Simulation summary

Task: estimate the PBEsol result for MgScPtZn in F-43m.
Answer: E_form -0.70 eV atom⁻¹

Task: estimate the PET-OMAD-S (machine-learned potential) result for Pd3Mg2In in P-3m1.
Answer: E_form -0.68 eV atom⁻¹

Q: What does LDA give for Mg₃CdO₄ in P4/mmm (remark: doubtful: it includes the strain energy of another functional's geometry)?
A: The E_form is -2.59 eV atom⁻¹.

Task: estimate the BEEF-vdW result for Ga₂AlP₃ in Cmc2₁.
Answer: E_form -0.50 eV atom⁻¹

Q: What does r2SCAN give for Cu2CdSiSTe3 in Cm?
A: The E_form is -0.31 eV atom⁻¹.

Task: estimate the HSE06 result for HfTaNbAl₉ in Fmm2.
Answer: E_form -0.44 eV atom⁻¹

Task: estimate the PBEsol result for BaCdS₂O₈ in R-3.
Answer: E_form -1.90 eV atom⁻¹

Task: estimate the PBEsol result for MgIn₂SeSTe₂ in P1.
Answer: E_form -0.58 eV atom⁻¹

Q: What does WC give for TaPO₅ in P4/nmm (remark: doubtful: it includes the strain energy of another functional's geometry)?
A: The E_form is -2.57 eV atom⁻¹.

Task: estimate the PBEsol result for CsNaHgSe₂ in I-4m2.
Answer: E_form -0.84 eV atom⁻¹

Task: estimate the BLYP result for Ti6Al3CN2 in Cm (remark: doubtful: it includes the strain energy of another functional's geometry).
Answer: E_form -1.08 eV atom⁻¹

Task: estimate the r2SCAN result for NbTi₂C₂N in Amm2.
Answer: E_form -0.67 eV atom⁻¹